Calculated properties

r²SCAN+rVV10 predicts that amorphous HfO2 with an initial OH coverage of 6.7 nm⁻², after substitution of 6.7 OH/nm² by Cl (1.20 nm² cell) (remark: a rebuilt layer, which a real surface needn't reach; from a provisional projection; one patch of a glass that a learned potential made) has an average Cl–Hf ICOHP of added Cl bonded to 2 Hf of -3.42 eV and an average covalent bond order ICOBI between Cl and Hf for newly added Cl bonded to 2 Hf of 0.51.